DFT results

Compound; Functional; Remark; Result
interstitial H in amorphous In-Ga-Sn-Zn oxide (In:Ga:Sn:Zn = 2:1:1:2); HSE06 (relaxed in HSE06); "a learned potential made the glass; not checked against measurements; only 9 of 18 sites gave a value; in r2SCAN it would probably ionise first at some sites; a larger cell would probably lower r2SCAN's barrier at most sites"; standard deviation over sites of the lowest single-hop barrier, charge -1, from H on metal to a hydroxyl 0.37 eV
O vacancy filled by one H in amorphous In-Ga-Sn oxide, In:Ga:Sn atomic ratio 1:1:1; DD-PBE0; "a learned potential made the glass; not checked against measurements; in r2SCAN it would probably ionise first at some sites"; standard deviation over sites of the lowest single-hop barrier, charge +1, from H on metal to a hydroxyl 0.53 eV
O_i in a-In-Zn-O (In:Zn = 1:1); HSE06; "a learned potential made the glass; not checked against measurements; it may sooner change its charge at most sites; a lower hop is often missed; the sites that gave a value needn't be typical"; standard deviation over sites of the lowest single-hop barrier (charge -2, the spare oxide ion moves on) 0.25 eV
Cl_i in a-In-Ga-O (In:Ga = 1:5); r2SCAN; "a learned potential made the glass; not checked against measurements; a lower hop is often missed; one hop doesn't show how mobile it is"; standard deviation over sites of the lowest single-hop barrier for Cl migration, charge -1 0.71 eV
H at an interstitial site in low-density amorphous InGaZnO₄, ρ = 5.24 g cm⁻³; DD-PBE0; "a learned potential made the glass; not checked against measurements; in r2SCAN it would probably ionise first at some sites"; site-to-site variation (standard deviation) of the lowest single-step migration energy, H moving among metals at charge -1 0.26 eV
Cl interstitial in amorphous In-Ga-Zn-O (In:Ga:Zn = 4:1:1); HISS; "a learned potential made the glass; not checked against measurements; a lower hop is often missed; one hop doesn't show how mobile it is"; standard deviation over sites of the lowest single-hop barrier for Cl migration, charge -1 0.59 eV
O_i in a-Ga-Zn-O (Ga:Zn = 1:1); r2SCAN; "a learned potential made the glass; not checked against measurements; it may sooner change its charge at most sites; a lower hop is often missed"; standard deviation over sites of the lowest single-hop barrier (charge 0, the O-O bond passes to another pair of O) 0.17 eV
interstitial H in amorphous In-Hf-Zn oxide (In:Hf:Zn = 3:1:2); HSE06 (relaxed in HSE06); "a learned potential made the glass; not checked against measurements; in r2SCAN it would probably ionise first at some sites"; "site-to-site variation (standard deviation) of the lowest single-step migration energy, H moving among metals at charge -1 0.30 eV; standard deviation over sites of the lowest single-hop barrier, charge -1, from H on metal to a hydroxyl 0.47 eV"